Au1 Ir1 S2 [#194] was studied in r²SCAN, where its maximum polar LO phonon wavenumber equals 410 cm^-1.

Within r²SCAN, Bi1 O19 Ta7 [#182] is found to have a maximum polar LO phonon wavenumber of 996 cm^-1.

Within r²SCAN, Sr2BiV3O11 [P-1] is found to have a maximum polar LO phonon wavenumber of 985 cm^-1.

ilmenite-type ZnGeO3 [R-3] was studied in r²SCAN, where its maximum polar LO phonon wavenumber equals 709 cm^-1.

Li4Ga3Si3O12Br [P-43n] was studied in r²SCAN, where its maximum polar LO phonon wavenumber equals 1010 cm^-1.

Ca1 Mg1 Te2 [#166] was studied in r²SCAN and r²SCAN+rVV10, where its maximum polar LO phonon wavenumber equals 258 cm^-1.

Within r²SCAN+U and HSE06, Be3 Mn4 O12 Se1 Si3 [#218] is found to have a maximum polar LO phonon wavenumber of 1021 cm^-1.

Within r²SCAN+U and HSE06, Gd1 O3 V1 [#2] is found to have a maximum polar LO phonon wavenumber of 691 cm^-1.